Computed values

r²SCAN predicts that interstitial Cu (Cuᵢ) in silicon (Si) (charge +1) (remark: rough, as an atom is too loosely held to be harmonic) has a stretching force constant between Cu and Si (the 4 nearest Si) of 3.0 eV/Å² and a stretching force constant between Cu and Si (the 5th to 10th nearest Si) of 0.7 eV/Å².